{"compound": "Ba2LaTaO6", "space_group": "C2/m", "system": "Mo substituting for Ta, 1 out of 4", "method": "DD-RSH-CAM", "computed energy separation between the highest filled and lowest empty states [eV]": 3.414, "net spin magnetization integrated over the cell [μ_B]": 1, "maximum site-projected spin moment [μ_B]": 0.860}
{"compound": "MgCrF6", "space_group": "R-3", "system": "In substituting for Cr, 1 out of 4", "method": "r²SCAN+rVV10", "computed energy separation between the highest filled and lowest empty states [eV]": 0.000}
{"compound": "SnGe11", "space_group": "P31m", "system": "Si substituting for Ge (site 3 of 5), 1 out of 66", "method": "DFT-r2SCAN", "computed energy separation between the highest filled and lowest empty states [eV]": 0.000}
{"compound": "CsKCd2Sb2", "space_group": "P-3m1", "system": "In substituting for Cd, 1 out of 8", "method": "DFT-HSE06", "remark": "doubtful: a missing or small moment may come from starting with too little spin, or none", "computed energy separation between the highest filled and lowest empty states [eV]": 0.000, "net spin magnetization integrated over the cell [μ_B]": 0.000, "maximum site-projected spin moment [μ_B]": 0.000}
{"compound": "Mg3Cd2Zn3O8", "space_group": "Pm", "system": "neutral vacancy on the Cd sublattice (site 2 of 2), calculated in a cell of 32 atoms", "method": "HISS", "computed energy separation between the highest filled and lowest empty states [eV]": 1.668, "net spin magnetization integrated over the cell [μ_B]": 2, "maximum site-projected spin moment [μ_B]": 0.790}
{"compound": "SnGe10Si", "space_group": "Cm", "system": "neutral Si self-interstitial, calculated in a cell of 36 atoms", "method": "GFN1-xTB (tight binding)", "computed energy separation between the highest filled and lowest empty states [eV]": 0.000}
{"compound": "In3AlSb4", "space_group": "C2", "system": "neutral Sb vacancy (next to 1 Al and 3 In), 48-atom cell", "method": "optB86b-vdW", "computed energy separation between the highest filled and lowest empty states [eV]": 0.000}
{"compound": "Ga4N2PAs", "space_group": "Amm2", "system": "Si substituting for As, 1 out of 6", "method": "r²SCAN+D3(BJ)", "computed energy separation between the highest filled and lowest empty states [eV]": 0.000}